Simulation summary

monoclinic Y$_{2}$BiSbTe$_{6}$ (Pm, no. 6) | DD-RSH-CAM+SOC | calculated smallest direct gap: 0.511 eV
monoclinic Ag$_{2}$ZnSiS$_{2}$Se$_{2}$ (C2, no. 5) | HSE06 | calculated smallest direct gap: 1.953 eV
In3GaSe3S (Cm), +1.5% uniaxial strain along [001] | HSE06+D3(BJ) | calculated smallest direct gap: 1.239 eV | energy relative to the unstrained cell: 1.299 meV/atom | uniaxial stress, positive in tension: 1.055 GPa
trigonal SrSnV$_{2}$O$_{8}$ (P$\bar{3}$m1, no. 164), -4.5% biaxial strain parallel to (11$\bar{2}$0), zero out-of-plane strain | r²SCAN | calculated smallest direct gap: 3.921 eV